Computed values

We ran r²SCAN on the coincidence interface of Ir(111) with Ti(0001) (commensurate 16:13 supercell, rotated 13.9°, with Ti strained 2.7%/2.7%) (remark: an idealized interface; the interface's composition is only metastable) and found that its minimum Ir-Ti separation across the interface is 2.37 Å.